the aqueous cleavage of the Si-N bond of SiH-NH at a corner of the cage Si4(NH)6, whose other corners bear H (a cluster model of silicon nitride) by water (3 further explicit waters, in pure water, a second alternative to the lowest path found, associative path) was studied in LC-ωPBE-D3(BJ)/SMD//B3LYP-D4 (remark: this method missed its lab check; ωB97M-V's Si-N barriers are far below those from measured etch rates), where its Gibbs energy barrier at 25 °C (largest rise from the reactants or any minimum reached first) equals 82.4 kJ/mol.

the aqueous cleavage of the Si-O bond of Si(OSiH3)2(OH)-OH (a cluster model of SiO2) by HF with H3O⁺ (3 further explicit waters, etchant at 1 mol/L, its parts already together, an alternative to the lowest path found, associative path) was studied in PBE0-D3(BJ)/SMD//B3LYP-D4 (remark: this method missed its lab check), where its Gibbs energy barrier at 25 °C (largest rise from the reactants or any minimum reached first) equals 74.7 kJ/mol.

the aqueous cleavage of the Si-C bond of SiF3-CH(SiH3)2 (a cluster model of SiC or SiCO) by water (3 further explicit waters, in pure water, a second alternative to the lowest path found, associative path) was studied in ωB97M-V/C-PCM//B3LYP-D4 (remark: this method missed its lab check), where its Gibbs energy barrier at 25 °C (largest rise from the reactants or any minimum reached first) equals 172.2 kJ/mol.

the aqueous cleavage of the Si-C bond of Si(OH)3-CH2SiH3 (a cluster model of SiC or SiCO) by acid hydrolysis with H3O⁺ (3 further explicit waters, etchant at 1 mol/L, dissociative path) was studied in PBE0-D3(BJ)/SMD//B3LYP-D4 (remark: this method missed its lab check; probably too high, as the hydronium must stay beside the bond), where its Gibbs energy barrier at 25 °C (largest rise from the reactants or any minimum reached first) equals 153.4 kJ/mol and its log10 of the Eyring rate per bond in s⁻¹ (25 °C, 1 mol/L of etchant) equals -14.1.

the aqueous cleavage of the In-O bond of In(OH)2(H2O)-OSn(OH)3 (a cluster model of an oxide of In, Ga, Zn or Sn, such as IGZO or ITO) by OH⁻ (microsolvated by 3 additional H2O, c(etchant) = 1 mol/L, bond hydrolysis) was studied in PBE0-D3(BJ)/SMD//B3LYP-D4 (remark: this method missed its lab check; the metal has fewer neighbors than in many solids, so may react far more easily than its film; the metal may hold too few waters; ωB97M-V's barriers on metals are below measured ones; forms with a further bridge, which can be much lower, were left out), where its Gibbs energy barrier at 25 °C (largest rise from the reactants or any minimum reached first) equals 36.0 kJ/mol and its log10 of the Eyring rate per bond in s⁻¹ (25 °C, 1 mol/L of etchant) equals 6.5.

Within ωB97M-V/C-PCM//B3LYP-D4, the aqueous cleavage of the Si-O bond of Si(OH)3-OPO(OH)2 (a cluster model of phosphosilicate glass) by acid hydrolysis with H3O⁺ (3 further explicit waters, etchant at 1 mol/L, associative path) (remark: this method missed its lab check; probably too high, as the hydronium must stay beside the bond) is found to have a Gibbs energy barrier at 25 °C (largest rise from the reactants or any minimum reached first) of 62.6 kJ/mol and a log10 of the Eyring rate per bond in s⁻¹ (25 °C, 1 mol/L of etchant) of 1.8.

Si–O bond cleavage in Si(OH)2F-OSi(OH)3 (a cluster model of SiO2) by H2F3⁻ in aqueous solution (extra explicit waters: 3, etchant: 1 M, mechanism: associative, path: alternative to the lowest found) was studied in LC-ωPBE-D3(BJ)/SMD//B3LYP-D4 (remark: this method missed its lab check), where its Gibbs energy barrier at 25 °C (largest rise from the reactants or any minimum reached first) equals 33.2 kJ/mol.

Within LC-ωPBE-D3(BJ)/SMD//B3LYP-D4, H2SO4-induced Si–O bond scission in Si(OSiH3)2(CH3)–OSiH3 (low-k OSG cluster model) in water (microsolvated by 3 additional H2O, c(preassociated etchant) = 1 mol/L, associative path) (remark: this method missed its lab check) is found to have a Gibbs energy barrier at 25 °C (largest rise from the reactants or any minimum reached first) of 82.5 kJ/mol and a log10 of the Eyring rate per bond in s⁻¹ (25 °C, 1 mol/L of preassociated etchant) of -1.7.

the aqueous-phase hydrolysis of the Si-O linkage by H3O⁺ in the Si(OH)3-OSi(OH)3 cluster representing SiO2 (extra explicit waters: 4, etchant: 1 M, mechanism: associative, path: alternative to the lowest found) was studied in PBE0-D3(BJ)/SMD//B3LYP-D4 (remark: this method missed its lab check; probably too high, as the hydronium must stay beside the bond), where its Gibbs energy barrier at 25 °C (largest rise from the reactants or any minimum reached first) equals 82.7 kJ/mol.

Within ωB97M-V/C-PCM//B3LYP-D4, the aqueous oxidation of the Si-H bond of Si(OSiH3)2(SiH3)-H (a cluster model of silicon's native oxide) by peracetic acid (3 additional explicit water molecules, 1 M etchant, stepwise oxidation) (remark: this method missed its lab check) is found to have a Gibbs energy barrier at 25 °C (largest rise from the reactants or any minimum reached first) of 114.3 kJ/mol and a log10 of the Eyring rate per bond in s⁻¹ (25 °C, 1 mol/L of etchant) of -7.2.

Within DLPNO-CCSD(T)/CBS//B3LYP-D4 plus ωB97M-V/SMD solvation, the reaction SiH(OSiH3)(SiH3)-SiH3 + OH⁻ (Si-Si cleavage, aqueous, Si native oxide cluster model) (3 additional explicit water molecules, 1 M etchant, associative mechanism) (remark: this method missed its lab check; rough, as its top isn't a saddle) is found to have a Gibbs energy barrier at 25 °C (largest rise from the reactants or any minimum reached first) of 41.7 kJ/mol and a log10 of the Eyring rate per bond in s⁻¹ (25 °C, 1 mol/L of etchant) of 5.5.

the aqueous oxidation of the Si-Si bond of Si(SiH3)(CH3)(OH)-SiH3 (a cluster model of silicon with carbon) by HO2⁻ (3 additional explicit water molecules, 1 M etchant, stepwise oxidation) was studied in ωB97M-V/C-PCM//B3LYP-D4 (remark: this method missed its lab check), where its Gibbs energy barrier at 25 °C (largest rise from the reactants or any minimum reached first) equals 37.7 kJ/mol and its log10 of the Eyring rate per bond in s⁻¹ (25 °C, 1 mol/L of etchant) equals 6.2.

the aqueous cleavage of the Si-O bond of Si(OH)F2-OH by OH⁻ (extra explicit waters: 3, etchant: 1 M, mechanism: associative, path: alternative to the lowest found) was studied in PBE0-D3(BJ)/SMD//B3LYP-D4 (remark: this method missed its lab check), where its Gibbs energy barrier at 25 °C (largest rise from the reactants or any minimum reached first) equals 69.0 kJ/mol.

aqueous Si–F bond cleavage in SiH3-F by H2O with the assistance of HF (3 additional explicit water molecules, 1 M etchant, associative mechanism) was studied in r2SCAN-D4/SMD//B3LYP-D4 (remark: this method missed its lab check), where its Gibbs energy barrier at 25 °C (largest rise from the reactants or any minimum reached first) equals 56.5 kJ/mol and its log10 of the Eyring rate per bond in s⁻¹ (25 °C, 1 mol/L of etchant) equals 2.9.

Within LC-ωPBE-D3(BJ)/SMD//B3LYP-D4, Ti–O bond cleavage in Ti(OH)3-OTi(OH)3 (a cluster model of TiO2) by HCl in aqueous solution (reactants plus 3 explicit H2O, preformed etchant complex conc. 1 M, incoming group attaches to the metal first) (remark: this method missed its lab check; the metal has fewer neighbors than in many solids, so may react far more easily than its film; the metal may hold too few waters; ωB97M-V's barriers on metals are below measured ones; forms with a further bridge, which can be much lower, were left out) is found to have a Gibbs energy barrier at 25 °C (largest rise from the reactants or any minimum reached first) of 51.8 kJ/mol and a log10 of the Eyring rate per bond in s⁻¹ (25 °C, 1 mol/L of preassociated etchant) of 3.7.

Si–Si oxidation by HO2⁻(aq) in silicon modeled as the SiH(OH)2-SiH3 cluster (3 additional explicit water molecules, 1 M etchant, stepwise oxidation) was studied in LC-ωPBE-D3(BJ)/SMD//B3LYP-D4 (remark: this method missed its lab check), where its Gibbs energy barrier at 25 °C (largest rise from the reactants or any minimum reached first) equals 51.1 kJ/mol and its log10 of the Eyring rate per bond in s⁻¹ (25 °C, 1 mol/L of etchant) equals 3.8.

aqueous-phase Si-C bond scission by acidic hydrolysis (H3O⁺) in the Si(OH)3-C(SiH3)3 cluster model of SiC or SiCO (3 additional explicit water molecules, 1 M etchant, associative mechanism) was studied in LC-ωPBE-D3(BJ)/SMD//B3LYP-D4 (remark: this method missed its lab check; probably too high, as the hydronium must stay beside the bond), where its Gibbs energy barrier at 25 °C (largest rise from the reactants or any minimum reached first) equals 186.9 kJ/mol and its log10 of the Eyring rate per bond in s⁻¹ (25 °C, 1 mol/L of etchant) equals -19.9.

the aqueous cleavage of the Hf-O bond of Hf(OH)3-OTi(OH)3 (a cluster model of doped or mixed HfO2) by water (hydrolytic cleavage in neat water with 3 additional explicit waters) was studied in ωB97M-V/C-PCM//B3LYP-D4 (remark: this method missed its lab check; the metal has fewer neighbors than in many solids, so may react far more easily than its film; the metal may hold too few waters; ωB97M-V's barriers on metals are below measured ones; forms with a further bridge, which can be much lower, were left out), where its Gibbs energy barrier at 25 °C (largest rise from the reactants or any minimum reached first) equals 92.3 kJ/mol and its log10 of the Eyring rate per bond in s⁻¹ (25 °C, in pure water) equals -3.4.

Within r2SCAN-D4/SMD//B3LYP-D4, wet-chemical oxidation of the Si-H bond in SiF3-H with an aqueous H2O2 solution (3 additional explicit water molecules, 1 M etchant, stepwise oxidation) (remark: this method missed its lab check) is found to have a Gibbs energy barrier at 25 °C (largest rise from the reactants or any minimum reached first) of 28.4 kJ/mol and a log10 of the Eyring rate per bond in s⁻¹ (25 °C, 1 mol/L of etchant) of 7.8.

Si–N bond cleavage in Si(CH3)(OH)2-NHSiH3 (a cluster model of SiCN) by OH⁻ in aqueous solution (extra explicit waters: 3, etchant: 1 M, mechanism: associative, path: alternative to the lowest found) was studied in ωB97M-V/C-PCM//B3LYP-D4 (remark: this method missed its lab check; ωB97M-V's Si-N barriers are far below those from measured etch rates), where its Gibbs energy barrier at 25 °C (largest rise from the reactants or any minimum reached first) equals 68.6 kJ/mol.

Within r2SCAN-D4/SMD//B3LYP-D4, the aqueous cleavage of the Si-Cl bond of SiH3-Cl by HF2⁻ (3 further explicit waters, etchant at 1 mol/L, an alternative to the lowest path found, associative path) (remark: this method missed its lab check; rough, as a constrained structure stands in for a saddle) is found to have a Gibbs energy barrier at 25 °C (largest rise from the reactants or any minimum reached first) of 28.0 kJ/mol.

Si-F hydrolysis of Si(OSiH3)3-F (fluorinated SiO2 cluster model, aqueous, HF-assisted) (3 additional explicit water molecules, 1 M etchant, associative mechanism) was studied in PBE0-D3(BJ)/SMD//B3LYP-D4 (remark: this method missed its lab check), where its Gibbs energy barrier at 25 °C (largest rise from the reactants or any minimum reached first) equals 83.4 kJ/mol and its log10 of the Eyring rate per bond in s⁻¹ (25 °C, 1 mol/L of etchant) equals -1.8.

Within LC-ωPBE-D3(BJ)/SMD//B3LYP-D4, the aqueous cleavage of the Si-C bond of SiF3-CH3 (a cluster model of a low-k organosilicate) by water (3 further explicit waters, in pure water, associative path) (remark: this method missed its lab check) is found to have a Gibbs energy barrier at 25 °C (largest rise from the reactants or any minimum reached first) of 149.2 kJ/mol and a log10 of the Eyring rate per bond in s⁻¹ (25 °C, in pure water) of -13.3.

Within LC-ωPBE-D3(BJ)/SMD//B3LYP-D4, Si–N bond cleavage in Si(OH)3-NHSi(CH3)3 (a cluster model of SiCN) by OH⁻ in aqueous solution (3 additional explicit water molecules, 1 M etchant, associative mechanism) (remark: this method missed its lab check; ωB97M-V's Si-N barriers are far below those from measured etch rates) is found to have a Gibbs energy barrier at 25 °C (largest rise from the reactants or any minimum reached first) of 56.6 kJ/mol and a log10 of the Eyring rate per bond in s⁻¹ (25 °C, 1 mol/L of etchant) of 2.9.